Simulation summary

rhenium nitride tetrachloride in I4 by DFT-HSE06 → calculated minimum direct band gap 2.09 eV, calculated Eg^SOC 1.87 eV, calculated direct band gap with SOC 2.04 eV
V4MoCr3 in Pmmm by DFT-r2SCAN → ε′(633 nm) 11, imaginary part of the dielectric function at 633 nm 29
Ir3Si2 in P-3m1 by DFT-r2SCAN → ε′(633 nm) 5.0, imaginary part of the dielectric function at 633 nm 14
Ti2NiPd9 in P4/mmm by DFT-r2SCAN → N_3d(EF) of Ti in states/(eV·Ti atom) 0.46, N_3d(EF) of Ni in states/(eV·Ni atom) 0.77, N_4d(EF) of Pd in states/(eV·Pd atom) 0.43
SrCuAl2Si in I4mm by DFT-r2SCAN → N_4d(EF) of Sr in states/(eV·Sr atom) 0.32, N_3d(EF) of Cu in states/(eV·Cu atom) 0.063, N_3p(EF) of Al in states/(eV·Al atom) 0.24, N_3p(EF) of Si in states/(eV·Si atom) 0.14
Ca2Rh4GeAs3 in P-4m2 by DFT-r2SCAN → volume-normalised absorption cross-section of a small spherical particle in water over 400–700 nm 26 μm²/μm³, volume-normalised absorption cross-section of a small spherical particle in water over 700–1350 nm 5.8 μm²/μm³
C22H30CoN12O8 in P-1 by r²SCAN+rVV10 → heat of formation -0.29 eV per atom
CrVO3 in C2 by r²SCAN+U → energy above the ground-state hull 7 meV atom⁻¹, calculated density 5.05 g/cc